First-principles data

We ran r2SCAN meta-GGA on an O vacancy near the interface of amorphous HfO2 on amorphous SiO2 (5.5 Å into the amorphous SiO2 from interface 1) (remark: one site in one model; shallow levels aren't counted) and found that its thermodynamically stable charge state with EF at the valence band maximum of amorphous HfO2 is 2 e and its q(EF = E_CBM), a-HfO2 is 0.00 e.